Simulation summary

We ran r2SCAN+rVV10 on Li/Ta co-doped zinc-blende GaN (8.33% Li and 8.33% Ta, as fractions of cation sites) (σ = 0, single SQS configuration, Ga40Li4Ta4N48) (remark: not checked against measurements) and found that its energy relative to the wurtzite phase is -19.7 meV per formula unit. We ran DFT (r2SCAN) on h-BN-like ZnO with 2.08% Ge and 2.08% compensating vacancies on the cation sublattice, constrained to be planar (σ = 0, single SQS configuration, Zn46GeO48) (remark: not checked against measurements) and found that its energy relative to the wurtzite phase is 103.5 meV per formula unit. We ran DFT (LDA) on Ga/Y co-doped zinc-blende AlN (16.7% Ga and 16.7% Y, as fractions of cation sites) (σ = 0, single SQS configuration, Al32Ga8Y8N48) (remark: not checked against measurements) and found that its energy relative to the wurtzite phase is 49.9 meV per formula unit. We ran DFT (PBEsol) on AlN in the flat-layer P6_3/mmc-type hexagonal structure (planarity imposed), with Mg on 25% and Sn on 25% of cation sites (σ = 0, single SQS configuration, Al24Mg12Sn12N48) (remark: not checked against measurements) and found that its energy relative to the wurtzite phase is 181.2 meV per formula unit. When zinc blende GaN with Nd on 25% of the cation sites (stress-free, one quasi-random Ga36Nd12N48 cell) is calculated with HSE06 on r2SCAN+rVV10 geometries (remark: not checked against measurements), the energy relative to the wurtzite phase is 80.6 meV per formula unit. When GaN in the flat-layer P6_3/mmc-type hexagonal structure (planarity imposed), with Zn on 37.5% and Mo on 12.5% of cation sites (σ = 0, single SQS configuration, Ga24Zn18Mo6N48) is calculated with r2SCAN+rVV10 (remark: not checked against measurements; a structure wasn't relaxed in its final electronic state; a structure has almost no gap, so the k-mesh may be too coarse; an electronic state is unsure), the energy relative to the wurtzite phase is 215.8 meV per formula unit. We ran DFT (r2SCAN) on ZB ZnO containing 4.17% manganese (cation basis) (σ = 0, single SQS configuration, Zn46Mn2O48) (remark: not checked against measurements) and found that its energy relative to the wurtzite phase is 17.4 meV per formula unit. We ran DFT (PBEsol) on layered hexagonal (held flat) Al0.75Sc0.25N with Zn on 8.33% of the cation sites and Zr on 8.33% of the cation sites (stress-free, one quasi-random Al28Sc12Zr4Zn4N48 cell) (remark: not checked against measurements) and found that its energy relative to the wurtzite phase is 47.0 meV per formula unit. We ran DFT (LDA) on ZnO in the flat-layer P6_3/mmc-type hexagonal structure (planarity imposed), with Li on 8.33% and Sc on 8.33% of cation sites (σ = 0, single SQS configuration, Zn40Li4Sc4O48) (remark: not checked against measurements) and found that its energy relative to the wurtzite phase is 57.7 meV per formula unit. We ran DFT (LDA) on Ca/Ge co-doped zinc-blende GaN (4.17% Ca and 4.17% Ge, as fractions of cation sites) (σ = 0, single SQS configuration, Ga44Ca2Ge2N48) (remark: not checked against measurements) and found that its energy relative to the wurtzite phase is 24.9 meV per formula unit. We ran DFT (PBEsol) on AlN in the flat-layer P6_3/mmc-type hexagonal structure (planarity imposed), with Sr on 8.33% and Sn on 8.33% of cation sites (σ = 0, single SQS configuration, Al40Sr4Sn4N48) (remark: not checked against measurements) and found that its energy relative to the wurtzite phase is 263.1 meV per formula unit. When NaCl-type ZnS with Ca substituting 33.3% of the cations (σ = 0, single SQS configuration, Zn32Ca16S48) is calculated with DFT (LDA) (remark: the same calculation in r2SCAN+rVV10 missed its lab check), the energy relative to the wurtzite phase is 134.1 meV per formula unit. We ran DFT (PBEsol) on B1-phase AlN with Ga occupying 12.5% and La occupying 12.5% of cation sites (σ = 0, single SQS configuration, Al36Ga6La6N48) (remark: the same calculation in r2SCAN+rVV10 missed its lab check) and found that its energy relative to the wurtzite phase is 405.5 meV per formula unit.